DFT results

r²SCAN run on Pd2Au2Cu (C2/m, monoclinic) finished: minimum nearest-neighbour distance = 2.736 Å
PBEsol run on Ag3Zn2F8 (C2/m, monoclinic) finished: minimum nearest-neighbour distance = 1.996 Å